Calculated properties

Within r2SCAN on r2SCAN+rVV10 geometries, a surface O atom (bonded to 4 La; 3.1 Å below the adsorbate-free surface's top heavy atom) beside intact adsorbed HCOOH on hydroxylated hexagonal La2O3(0001), with 10.0 OH per nm² (coverage 0.83 per nm²) (remark: one of several forms of this termination; the surface is metastable, as it has a lower form; at best metastable, as a reacted form is lower; a bond of the surface opens) is found to have a Bader charge of O (ground state) of -1.40 e.